{"compound": "α-quartz silica", "space_group": "P3_221, trigonal", "system": "Ga at the Si position next to Mg at the Si position, lowest formation energy configuration for each q", "method": "DD-r2SCAN", "remark": "not checked against measurements", "transition level above valence band (0/-1) [eV]": 4.29}
{"compound": "4H-SiC", "space_group": "P63mc", "system": "vacancy of C next to interstitial H, on the quasi-cubic site of C, net spin 0 μB at charge +1 and 1 μB at charge 0", "method": "HISS", "remark": "this method missed its lab check", "transition level above valence band (+1/0) [eV]": 2.29, "transition level below conduction band (+1/0) [eV]": 1.39}